DFT results

We ran r2SCAN+rVV10 on an O atom (bonded to Cr; one of 2 alike) of gaseous dichlorodioxochromium (CrO2Cl2) (isolated molecule) and found that its bond distance R(O–Cr) is 1.55 angstrom.